Computed values

Formula & Case & Method & Remark & Si-O distance at the transition state (a bond that the reaction forms) [Å] & O-H distance at the transition state (a bond that the reaction forms, shorter of two) [Å] & O-H distance at the transition state (a bond that the reaction forms, longer of two) [Å] & O-H distance at the transition state (a bond that the reaction breaks, shorter of two) [Å] & O-H distance at the transition state (a bond that the reaction breaks, longer of two) [Å] & Scissile Si–O bond length in the transition structure [Å] \\
\hline
SiO$_2$ (amorphous, OH surface density 4.1/nm²) & etch step (*O)2Si(OH)2 + H2O(g) + H2O(g) → (*O)Si(OH)3 + *OH + H2O(g) (H2O breaking the Si-O back bond, with a second H2O as the proton's relay; once the site has reacted with 1 H2O), at the Si that starts bonded to O at 1.61, O at 1.63, O at 1.63 and O at 1.63 Å, whose 1.63 Å bond breaks, 1.45 nm² cell & r²SCAN+rVV10 & one patch of a glass that a learned potential made; one site of one small amorphous model; the surface is metastable, as it has a lower form & 1.67 & 0.97 & 1.01 & 1.54 & 2.18 & 2.25 \\